Within HSE06 hybrid DFT, the (001) face of tetragonal MnSrGe in #129 (outermost layer Sr, subsurface Ge, from the bulk band edges) is found to have an electron affinity (EA) of 1.7 eV.
The (1110) face of tetragonal ZnCd2Hg2Te5 in #119 (outermost layer ZnCd2Hg2Te5, subsurface ZnCd2Hg2Te5, from the bulk band edges) was studied in r²SCAN+rVV10, where its electron affinity (EA) equals 4.7 eV.
Within r²SCAN+rVV10, the (10-14) face of rhombohedral CaBa4S5 in #166 (outermost layer half a plane of CaS, subsurface Ba, from the bulk band edges) is found to have an electron affinity (EA) of 2.2 eV.
The (001) face of botallackite (copper oxychloride) (outermost layer Cl, subsurface H, from the bulk band edges) was studied in HSE06 hybrid DFT, where its electron affinity (EA) equals 3.3 eV.
Within HSE06 hybrid DFT, the (310) face of cubic perovskite cesium germanium bromide (outermost layer half a plane of CsGeBr, subsurface 2 Br, from the bulk band edges) is found to have an electron affinity (EA) of 3.3 eV.
Within HSE06 hybrid DFT, the (10-10) face of hexagonal W2Rb3Cl9 in #194 (outermost layer half a plane of RbCl, subsurface 2 Cl, from the bulk band edges) is found to have an electron affinity (EA) of 2.1 eV.
Within HSE06 hybrid DFT, the (001) face of monoclinic Ta2Mg3O8 in #15 (outermost layer half a plane of Mg, subsurface 2 O, from the bulk band edges) is found to have an electron affinity (EA) of 2.1 eV.
Within HSE06 hybrid DFT, the (100) surface of TaVO5 in P21/c (ending in O over V and O, from the bulk band edges) is found to have an electron affinity (EA) of 5.9 eV.
The (101) face of orthorhombic FeZnAg2F7 in #74 (outermost layer 2 F, subsurface F, from the bulk band edges) was studied in HSE06 hybrid DFT, where its electron affinity (EA) equals 4.5 eV.
The (001) face of monoclinic MgAg2F8 in #14 (outermost layer F (out of AgF), subsurface F, Ag (out of AgF), F, F, Mg, F, F, AgF, F, F, AgF and F, from the bulk band edges) was studied in r2SCAN meta-GGA, where its electron affinity (EA) equals 8.2 eV.
The (100) surface of orthorhombic CsPbBr3 in Pnma (ending in Br over Cs, from the bulk band edges) was studied in r²SCAN+rVV10, where its electron affinity (EA) equals 3.1 eV.
The (130) face of orthorhombic Bi2PdCs2 in #63 (outermost layer Cs, subsurface half a plane of Bi and Cs, from the bulk band edges) was studied in HSE06 hybrid DFT, where its electron affinity (EA) equals 1.8 eV.
The (101) face of orthorhombic BaGe2 (barium digermanide) in #62 (outermost layer 2 Ge, subsurface Ba, from the bulk band edges) was studied in HSE06 hybrid DFT, where its electron affinity (EA) equals 3.1 eV.
The (010) face of monoclinic P2Se2O9 in #9 (outermost layer O (out of SeO2), subsurface SeO (out of SeO2) and PO, from the bulk band edges) was studied in r2SCAN meta-GGA, where its electron affinity (EA) equals 5.3 eV.
Within HSE06 hybrid DFT, the (10-11) face of trigonal Mg2SrN2 in #164 (outermost layer Mg, subsurface N, from the bulk band edges) is found to have an electron affinity (EA) of 0.3 eV.
The (10-10) surface of K3Mo2Br9 in P63/m (ending in half a plane of KBr over Br, from the bulk band edges) was studied in r²SCAN+U+rVV10, where its electron affinity (EA) equals 3.1 eV.